DFT results

Q: What does HISS give for a Mo vacancy near the interface of h-BN on monolayer MoS2 (3.1 Å into the monolayer MoS2 from interface 2, at a site bonded to 6 S) (remark: one site in one model; shallow levels aren't counted; the carrier is trapped on other atoms nearby; a broken-symmetry spin state)?
A: The stable defect charge at EF = EV of 1L-MoS2 is 1 e and the lowest-energy charge state when the Fermi level is at the conduction band edge of the MoS2 monolayer is -2 e.

Task: estimate the HSE06+D3(BJ) result for an O dangling bond (backed by two Hf) near the interface of amorphous HfO2 on monolayer MoS2 (1.2 Å into the amorphous HfO2 from interface 1) (remark: one site in one model; shallow levels aren't counted).
Answer: stable defect charge at EF = EV of 1L-MoS2 1 e and lowest-energy charge state when the Fermi level is at the conduction band edge of the MoS2 monolayer -1 e

Q: What does HISS give for an O vacancy in the near-interface region of amorphous SiO2 on a single MoS2 layer (1.8 Å into the amorphous SiO2 from interface 1, at a site bonded to 2 Si) (remark: one site in one model; shallow levels aren't counted; includes a wider rearrangement of the stack)?
A: The stable defect charge at EF = EV of 1L-MoS2 is 2 e and the lowest-energy charge state when the Fermi level is at the conduction band edge of the MoS2 monolayer is 0.00 e.